Simulation summary

HSE06+D3 run on orthorhombic tin(II) sulfide (Pnma) (remark: relaxed again to a c axis 6% shorter than its try's) finished: HSE06 integrated intensity of the strongest infrared band = 625 km/mol per formula unit, total IR intensity per unit volume (HSE06) = 36.16 km/mol per Å³, fraction of the total IR intensity in the strongest line (HSE06) = 37 %, maximum phonon frequency ω_max at Γ (HSE06, no NAC) = 272 cm⁻¹
DFT-HSE06 run on In7Sb3Te6 (F222) finished: HSE06 integrated intensity of the strongest infrared band = 304 km/mol per formula unit, total IR intensity per unit volume (HSE06) = 3.67 km/mol per Å³, fraction of the total IR intensity in the strongest line (HSE06) = 14 %, maximum phonon frequency ω_max at Γ (HSE06, no NAC) = 190 cm⁻¹